Calculated properties

When GdRhI in P-3m1, no. 164 is calculated with r2SCAN+rVV10, the Fermi-level DOS including spin-orbit effects is 0.11 per eV per atom.
We ran r²SCAN on CaEuRh₂Sn₄ in Amm2, no. 38 and found that its Fermi-level DOS including spin-orbit effects is 0.53 per eV per atom.
We ran r²SCAN on Hf3Mn2Cu in P4/mmm and found that its Fermi-level DOS including spin-orbit effects is 0.87 per eV per atom and its cohesive energy with SOC is 4.81 eV per atom.
When Hf₂PdCu₃Al₂ in P-4m2, no. 115 is calculated with r²SCAN, the Fermi-level DOS including spin-orbit effects is 0.23 per eV per atom.
When Mg₂Cu₂Au₃ in Cmmm, no. 65 is calculated with r²SCAN, the Fermi-level DOS including spin-orbit effects is 0.29 per eV per atom.
We ran r²SCAN on ordered LaSn₂.₅Ge₀.₅ in I4mm, no. 107 and found that its Fermi-level DOS including spin-orbit effects is 0.39 per eV per atom.
When BaSrSb3 in Pnna is calculated with r2SCAN+rVV10, the Fermi-level DOS including spin-orbit effects is 0.30 per eV per atom.
When LaAuSi₂ in Cmcm, no. 63 is calculated with r²SCAN, the Fermi-level DOS including spin-orbit effects is 0.31 per eV per atom.
We ran r²SCAN on Ta₂Mn in Cmcm, no. 63 and found that its Fermi-level DOS including spin-orbit effects is 0.42 per eV per atom and its cohesive energy with SOC is 6.13 eV per atom.
We ran r²SCAN on Er5Au2Sb in I4/mcm and found that its Fermi-level DOS including spin-orbit effects is 0.77 per eV per atom.
We ran r²SCAN on V₉Ga₂Sn in Pmmm, no. 47 and found that its Fermi-level DOS including spin-orbit effects is 0.87 per eV per atom.
We ran r²SCAN on Cs₃SrNp₂O₉ in P-3m1, no. 164 and found that its Fermi-level DOS including spin-orbit effects is 0.74 per eV per atom.